Co5Si [P4/mmm], (101) surface, 7.4 Å film by HSE (remark: doubtful: it includes the strain energy of another functional's geometry) -> surface energy γ 1.9 J/m2
Rb$_{4}$IrO$_{4}$ [C2/m, No. 12], (010) facet, 9.7 Å thick film by LDA (remark: doubtful: it includes the strain energy of another functional's geometry) -> surface energy γ 0.7 J/m2